Computed values

Formula, Space group, System, Theory, Result
Zr2PdSi2, Immm, at 3 GPa, r2SCAN, cell parameter a 3.788 Å; cell parameter along the b axis 5.375 Å; lattice parameter c 8.198 Å; density ρ 6.865 g/cm3; mean nearest-neighbour distance 2.541 Å; smallest first-neighbour distance of palladium 2.423 Å
hexagonal hafnium iron antimonide HfFeSb, "P63mc, no. 186", -, PBEsol, cell parameter a 4.285 Å; lattice parameter c 6.578 Å; density ρ 11.31 g/cm3; mean nearest-neighbour distance 2.599 Å
tetragonal calcium bismuth oxide Ca5Bi2O2, "P4/mmm, no. 123", -, HSE06, cell parameter a 4.789 Å; lattice parameter c 9.517 Å; density ρ 4.947 g/cm3; mean nearest-neighbour distance 2.563 Å; smallest first-neighbour distance of calcium 2.261 Å; longest Ca–X distance (X = first-shell neighbor) 2.424 Å
C2H8N4O3, P21/c, at 2 GPa, r2SCAN+D3(BJ), cell parameter a 8.709 Å; cell parameter along the b axis 4.847 Å; lattice parameter c 12.36 Å; density ρ 1.732 g/cm3; mean nearest-neighbour distance 1.074 Å; smallest first-neighbour distance of hydrogen 0.980 Å
orthorhombic TiMo3Se6Te2, "Imm2, no. 44", at 2 GPa, r2SCAN+D3(BJ), cell parameter a 3.369 Å; cell parameter along the b axis 25.54 Å; lattice parameter c 5.876 Å; density ρ 6.993 g/cm3; mean nearest-neighbour distance 2.552 Å; smallest first-neighbour distance of titanium 2.524 Å
tetragonal Mg-Hf-Rh-Zn compound MgHfRh4Zn2, "P4/mmm, no. 123", P4/mmm order with 67% unlike pairs, r2SCAN, cell parameter a 4.300 Å; lattice parameter c 6.257 Å; density ρ 10.70 g/cm3; mean nearest-neighbour distance 2.652 Å
rhombohedral yttrium iridium oxide Y6IrO12, "R-3, no. 148", -, r2SCAN, cell parameter a 9.763 Å; lattice parameter c 9.331 Å; density ρ 5.935 g/cm3; mean nearest-neighbour distance 2.102 Å
rhombohedral Co-Cu-Al compound Co2Cu5Al, "R-3m, no. 166", +0.75% uniaxial strain along [0001], PBEsol, cell parameter a 2.534 Å; lattice parameter c 49.85 Å; density ρ 8.313 g/cm3; mean nearest-neighbour distance 2.521 Å; smallest first-neighbour distance of copper 2.510 Å; longest Cu–X distance (X = first-shell neighbor) 2.590 Å